First-principles data

We ran PBEsol ΔSCF on r2SCAN geometries on an N atom (bonded to 5 Ta at 2.22 to 2.45 Å and 1 Hf at 2.36 Å; in the electrode's outer plane) in a stack of TaN(001)/a-HfO2/TaN(001) MIM structure (remark: atoms' shifts narrowly missed their lab check; one small model of the interface) and found that its N 1s BE (vs. E_F, calibrated to one measured line) is 397.79 eV, its ΔBE (N 1s, vs. electrode-interior mean) is -0.38 eV, its N 1s XPS shift (initial-state part, referenced to the average peak position inside the electrode) is -0.37 eV and its final-state contribution to the N 1s core-level shift relative to the mean line inside the electrode is -0.01 eV.

When an N atom (bonded to H and 2 C, and to Mo of the surface; donating an H bond to O) of intact adsorbed HNMe2 on p(2×1)-O/Mo(110) (0.5 ML, threefold hollow) (coverage 0.89 × 10¹⁴ cm⁻²) is calculated with RPBE ΔSCF on r2SCAN+rVV10 geometries (remark: its lab check passed, but had no case like this), the N 1s BE (vs. E_F, one-point calibration to experiment) is 399.98 eV.

We ran r2SCAN ΔSCF on r2SCAN+rVV10 geometries on a surface N atom (bonded to 2 H and Al, and to Al of the adsorbate; donating 2 H bonds to N; 0.1 Å above the adsorbate-free surface's top heavy atom) beside intact adsorbed AlMe2(OiPr) on AlN(0001), with NH2 on three in four of the top Al atoms and NH3 on the rest (coverage 1.00 per nm²) (remark: its lab check passed, but had no case like this; the slab has an unscreened polarization field; the slab's own field lowers the top's lines by roughly 0.55 eV against the substrate's) and found that its N 1s XPS peak position on a binding-energy scale zeroed at the adsorbate-free surface's vacuum level and calibrated with one measured line is 402.01 eV, its N 1s core-level shift with respect to the substrate line is 1.31 eV and its initial-state N 1s chemical shift referenced to the substrate signal is 0.57 eV.

We ran PBEsol ΔSCF on r2SCAN+rVV10 geometries on a surface N atom (bonded to H and Si, and to Hf of the adsorbate; accepting an H bond from N; 0.1 Å above the adsorbate-free surface's top heavy atom) beside the adsorbed product of the step N-H* + Hf(NEtMe)4 → N-Hf(NEtMe)3* + HNEtMe on (0001) face of beta-Si3N4 bearing 6.0 NH2 and 6.0 NH species per square nanometre (coverage 0.67 × 10¹⁴ cm⁻²) (remark: its lab check passed, but had no case like this; the product may have lower forms) and found that its N 1s XPS peak position on a binding-energy scale zeroed at the adsorbate-free surface's vacuum level and calibrated with one measured line is 400.41 eV and its N 1s core-level shift with respect to the substrate line is -0.14 eV.